Simulation summary

According to r2SCAN+rVV10, LiPF₆·3H₂O (P6₃mc, No. 186) has a heat of formation of -2.0 eV atom⁻¹.
At the r²SCAN level, a BiCuTe₂(011̄2) slab (P3m1, No. 156) shows an E_surf of 0.2 J m-2.
According to r²SCAN, orthorhombic lanthanum scandate (Pnma, No. 62) has a density of 5.78 g cm⁻³, an energy above the convex hull of competing phases of -63 meV per atom and an E_coh of 7.13 eV atom⁻¹. In the lab, it shows a density of 5.786 g/cm³ (perovskite, from unit-cell volume).
According to r2SCAN's bands fitted to HSE06's (with spin-orbit coupling), Tl₂HgSnSe₄ (I4̄2m, No. 121) has an energy gap E_g of the band structure used, at the HSE06+SOC level of 0.91 eV.
According to r2SCANh, BaZr₅O₁₁ (P2₁/c, No. 14) has a calculated VBM–CBM gap of 5.7 eV.
According to r²SCAN, MgZn2Se3 (Cc) has a bulk modulus of 59 GPa.
According to r²SCAN, Y₂Se (Cmcm, No. 63) has a calculated VBM–CBM gap of 0.0 eV.
At the a thermal average over PBEsol's bands (fitted to HSE06's) level, alpha-PbO2-type titania shows a HSE06 hole conductivity mass m*_cond of 1.086 mₑ.
At the AMSET (on r2SCAN's bands) level, AlGeO₃ (P3̄1m, No. 162) shows a photodiode electron mobility μ_n of 136.0 cm² V⁻¹ s⁻¹ and a photodiode hole mobility μ_h of 66.4 cm² V⁻¹ s⁻¹.
According to r²SCAN, LuTaC₂ (R3̄m, No. 166) has a calculated VBM–CBM gap of 0.0 eV.
At the r²SCAN level, Ca2NCl (R-3m) shows a density of 2.84 g cm⁻³, an energy above the convex hull of competing phases of -135 meV per atom and an E_coh of 4.39 eV atom⁻¹.
At the r²SCAN level, Mg₃CdO₄ (Pm3̄m, No. 221) shows a total magnetic moment per atom of 0.0 μ_B/atom.
At the r²SCAN level, the (103) surface of BiZr2O2 (I4/mmm) shows an electron work function of 3.5 eV.
According to r2SCAN+U, Ba₃MnO₅ (I4/mcm, No. 140) has a heat of formation of -2.6 eV atom⁻¹.
According to isotropic Eliashberg theory in r2SCAN, LaCu2Ga2 (I4/mmm) (spin-orbit: if heavy) has an isotropic Migdal–Eliashberg critical temperature of 2.8 K.
According to r²SCAN, Tl2MgF4 (I4/mmm) has a density of 7.40 g cm⁻³, an energy above the convex hull of competing phases of -6 meV per atom and an E_coh of 4.08 eV atom⁻¹.
According to HSE06, Cd₂ZnSe₂S (Imm2, No. 44) has a calculated VBM–CBM gap of 1.8 eV.
At the a fit to the RPA's screening (on r2SCAN's bands) level, CuAl3P2Se2 (P-4m2) shows an inverse screening length of 1.21 Å⁻¹.
At the r²SCAN level, LiMgIn (P6₃/mmc, No. 194) shows a heat of formation of -0.2 eV atom⁻¹.
At the r²SCAN level, Cr₂GaC (chromium gallium carbide) (P6₃/mmc, No. 194) shows a density of 6.50 g cm⁻³, an energy above the convex hull of competing phases of -40 meV per atom, an E_coh of 4.46 eV atom⁻¹ and a density of states at the Fermi level of 0.37 per eV per atom. When it is measured, the density is 6.81 g/cm³ (theoretical density from lattice parameters).
At the r2SCAN+U level, LuWO₄ (P1̄, No. 2) (temperature: 300) shows a lattice thermal conductivity along the c axis at 300 K (BTE, r2SCAN+U) of 4.96 W/mK.
According to r2SCAN+rVV10, the (112̄) facet of C₂F₆ (perfluoroethane) (C2/m, No. 12) has an E_surf of 0.1 J m-2.
According to r²SCAN, In₅Se₅Br (Pmn2₁, No. 31) has a shear modulus G of 16 GPa and an elastic modulus of 42 GPa.
At the r2SCAN+rVV10 level, K₄GeSe₄ (P4̄3n, No. 218) shows a static dielectric constant ε_0 of 6.